First-principles data

According to PBE0, BCuHgTe4Zn [I-4] has a calculated energy gap of 1.7 eV.

At the SOGGA level, CFeY2 [Immm] ((001) in-plane biaxial strain of +1%) shows a total magnetic moment per atom of 0.2 μB per atom.

According to r2SCAN meta-GGA, AlNb2Mo [P4/mmm] has a volume per atom of 17 Å³ per atom.

At the DFT (PBEsol) level, C4Hf5N [Immm] shows a lowest zone-centre optic mode frequency (negative when imaginary) of 104.4 cm-1.

At the TASK level, Y2ScInN4 [Pmm2] shows an electron band mass of 0.34 m_0.

According to SCAN, C2Se2SnTi3 [P3m1] (at p = 4 GPa) has a calculated energy gap of 0.0 eV.

At the GAM level, GdHO [R-3m] shows a C33 of 141.0 GPa, a C44 of 52.07 GPa, a maximum spin magnetic moment on a single atom of 6.743 μB, a Poisson's ratio (Hill) of 0.266, a longitudinal sound speed in the polycrystalline material of 4.845 km/s and an isotropic aggregate VS of 2.737 km/s.

At the rev-vdW-DF2 level, SnVMoS6 [P3m1] (at 4 GPa) shows a DOS within ~0.2 eV of EF of 0.318 states/eV per atom, a spin polarization near the Fermi level of 16.88 % and a maximum spin magnetic moment on a single atom of 0.926 μB.